compound  system  method  remark  result
low-cristobalite SiO₂(101) (single-silanol coverage: 4.9 nm⁻²)  band of the Hf-O stretch of OH bonded to Hf (mixed with the bend of OH bonded to Hf; the 3rd highest in wavenumber of 3 such; 2 modes per cell) at the reacting site before the step Hf-O-H* + SiH(NMe2)3 → Hf-O-SiH(NMe2)2* + HNMe2 (earlier: HfCl4 binds at O-H and loses Cl as HCl, then H2O replaces the grafted group's Cl with OH, releasing HCl (three times)), computational cell 1.6 nm² in area  PBEsol  -  avg. bond length (stretching bonds) 2.028 angstrom
a-InGaZnO₄ (6.9 OH/nm²)  band of the symmetric N-C stretch of CH2 bonded to C and N (mixed with the C-C stretch of CH3 bonded to C; rock of CH3 bonded to C; the higher in wavenumber of 2 such; one mode per cell) at the reacting site before the step O-H* + O-SiH2(NEt2)* → (O)2SiH2* + HNEt2 (earlier: SiH2(NEt2)2 binds at O-H and loses NEt2 as HNEt2), computational cell 1.2 nm² in area  r2SCAN+rVV10  one small patch, and a learned potential made the glass  avg. bond length (stretching bonds) 1.472 angstrom; interatomic force constant along the bond axis, from the Cartesian Hessian 17.3 eV/Å²; portion of the band attributable to the stated motion 31 %
(0001) surface of β-Si₃N₄ bearing 6.0 NH₂ and 6.0 NH per square nanometer  band of the Si-N stretch of NH2 bonded to Si (3 modes per cell) at the reacting site before the step N-H* + Mo(NtBu)2(NMe2)2 → N-Mo(NtBu)2(NMe2)* + HNMe2, computational cell 1.5 nm² in area  r2SCAN+rVV10  -  avg. bond length (stretching bonds) 1.728 angstrom; interatomic force constant along the bond axis, from the Cartesian Hessian 20.2 eV/Å²
unpassivated Si(100) reconstructed into asymmetric dimers with p(2×2) periodicity  band of the antisymmetric Si-C stretch of CH3 bonded to Si (mixed with the rock of CH3 bonded to Si; the lower in wavenumber of 2 such; one mode per cell) at the reacting site after the step SiMe3Cl → SiMe3* + Cl*, computational cell 1.2 nm² in area  r2SCAN+rVV10  the product may have lower forms  avg. bond length (stretching bonds) 1.874 angstrom; interatomic force constant along the bond axis, from the Cartesian Hessian 13.9 eV/Å²; portion of the band attributable to the stated motion 53 %